HSE06 hybrid DFT run on Hg₂Zn₃S₄Se [I4̄m2, no. 119], neutral Zn-on-Hg antisite defect, 30-site supercell finished: mean outward NN displacement Δr around the defect = -0.170 Å, maximum displacement of a host atom from its unrelaxed position = 0.171 Å
HSE06 hybrid DFT run on CsK₂YI₆ [R3, no. 146], neutral Cs-on-K antisite defect (site 1 of 2), 30-site supercell finished: mean outward NN displacement Δr around the defect = 0.181 Å, maximum displacement of a host atom from its unrelaxed position = 0.560 Å
r2SCAN meta-GGA run on Ti2RhCo5 [I4/mmm], neutral Co-on-Ti antisite, 32-atom cell finished: mean outward NN displacement Δr around the defect = -0.048 Å, maximum displacement of a host atom from its unrelaxed position = 0.078 Å
r2SCAN meta-GGA run on La₂Pd₃AgP₄ [P4̄m2, no. 115], neutral Pd monovacancy (4-fold site), 40-site supercell finished: mean outward NN displacement Δr around the defect = 0.052 Å, maximum displacement of a host atom from its unrelaxed position = 0.063 Å
r2SCAN meta-GGA run on Ir₂Rh₃ [P1̄, no. 2], neutral Rh monovacancy (site 1 of 3), 30-site supercell finished: mean outward NN displacement Δr around the defect = -0.030 Å, maximum displacement of a host atom from its unrelaxed position = 0.054 Å
DFT (PBEsol) run on CeC₃O₆H₃ [R3m, no. 160], neutral H monovacancy, 26-site supercell finished: mean outward NN displacement Δr around the defect = 0.016 Å, maximum displacement of a host atom from its unrelaxed position = 0.128 Å
r2SCAN meta-GGA run on Cd₃Se₂Te [Fdd2, no. 43], neutral Cd monovacancy (site 3 of 3), 24-site supercell finished: mean outward NN displacement Δr around the defect = -0.148 Å, maximum displacement of a host atom from its unrelaxed position = 0.195 Å
r2SCAN meta-GGA run on Cd₂Zn₄S₃Se₃ [Pm, no. 6], neutral Cd monovacancy (site 2 of 2), 24-site supercell finished: mean outward NN displacement Δr around the defect = -0.141 Å, maximum displacement of a host atom from its unrelaxed position = 0.234 Å
r2SCAN meta-GGA run on NbPdGe [P6̄2m, no. 189], neutral Pd-on-Ge antisite defect (next to 6 Nb and 3 Pd), 27-site supercell finished: mean outward NN displacement Δr around the defect = -0.002 Å, maximum displacement of a host atom from its unrelaxed position = 0.122 Å
r2SCAN meta-GGA run on SnSi₂Ge₃ [P6₃mc, no. 186], neutral Si monovacancy (site 2 of 2), 36-site supercell finished: mean outward NN displacement Δr around the defect = -0.535 Å, maximum displacement of a host atom from its unrelaxed position = 2.009 Å
DFT (PBEsol) run on Ti₂Mn₂Rh₂GaAl [P4̄m2, no. 115], neutral Rh-on-Ti antisite defect (site 2 of 2), 32-site supercell finished: mean outward NN displacement Δr around the defect = 0.010 Å, maximum displacement of a host atom from its unrelaxed position = 0.084 Å
HSE06 hybrid DFT run on Pb₂SnS₂Te [P3m1, no. 156], neutral Sn-on-Pb antisite defect (site 2 of 4), 36-site supercell finished: mean outward NN displacement Δr around the defect = -0.060 Å
r2SCAN meta-GGA run on Hf₅TaRu₆ [Immm, no. 71], neutral Hf-on-Ru antisite defect (next to 6 Hf, 6 Ru and 2 Ta), 24-site supercell finished: mean outward NN displacement Δr around the defect = 0.035 Å, maximum displacement of a host atom from its unrelaxed position = 0.055 Å
r2SCAN meta-GGA run on ordered CuGa₀.₅Al₁.₅ [P4̄m2, no. 115], neutral Al monovacancy (site 3 of 3), 48-site supercell finished: mean outward NN displacement Δr around the defect = 0.001 Å, maximum displacement of a host atom from its unrelaxed position = 0.033 Å
r2SCAN meta-GGA run on Sc₇NiCl₁₂ [R3̄, no. 148], neutral Sc monovacancy (next to 5 Cl and 1 Ni), 40-site supercell finished: mean outward NN displacement Δr around the defect = 0.063 Å, maximum displacement of a host atom from its unrelaxed position = 0.195 Å
r2SCAN meta-GGA run on CaCu₆Sb₄ [P3, no. 143], neutral Sb monovacancy (9-fold site), 33-site supercell finished: mean outward NN displacement Δr around the defect = 0.135 Å, maximum displacement of a host atom from its unrelaxed position = 0.252 Å
r2SCAN meta-GGA run on Ba₃MgY₃Se₈ [R3̄m, no. 166], neutral Y monovacancy, 30-site supercell finished: mean outward NN displacement Δr around the defect = 0.104 Å, maximum displacement of a host atom from its unrelaxed position = 0.199 Å
r2SCAN meta-GGA run on LaMnRuC₂ [I4̄m2, no. 119], neutral Mn monovacancy, 25-site supercell finished: mean outward NN displacement Δr around the defect = 0.320 Å, maximum displacement of a host atom from its unrelaxed position = 0.328 Å
r2SCAN meta-GGA run on KLaGeSe₄ [P2₁, no. 4], neutral Se monovacancy (site 2 of 4), 28-site supercell finished: mean outward NN displacement Δr around the defect = -0.316 Å, maximum displacement of a host atom from its unrelaxed position = 0.351 Å
r2SCAN meta-GGA run on PbHgZn₂Te₄ [Pmm2, no. 25], neutral Hg-on-Pb antisite defect, 32-site supercell finished: mean outward NN displacement Δr around the defect = -0.225 Å, maximum displacement of a host atom from its unrelaxed position = 0.238 Å
r2SCAN meta-GGA run on ZrNbRh₆ [P6₃/mmc, no. 194], neutral Zr monovacancy, 48-site supercell finished: mean outward NN displacement Δr around the defect = -0.065 Å, maximum displacement of a host atom from its unrelaxed position = 0.074 Å
r2SCAN meta-GGA run on Sr3VSi2O8 [P-3m1], neutral Sr vacancy (6-fold site), 42-atom cell finished: mean outward NN displacement Δr around the defect = 0.126 Å, maximum displacement of a host atom from its unrelaxed position = 0.518 Å
HSE06 hybrid DFT run on Li₅NbO₅ [C2/c, no. 15], neutral Nb-on-Li antisite defect (site 1 of 3), 44-site supercell finished: mean outward NN displacement Δr around the defect = 0.011 Å, maximum displacement of a host atom from its unrelaxed position = 0.243 Å
r2SCAN meta-GGA run on SrPdZnGa [R3m, no. 160], neutral Pd monovacancy, 32-site supercell finished: mean outward NN displacement Δr around the defect = -0.035 Å, maximum displacement of a host atom from its unrelaxed position = 0.199 Å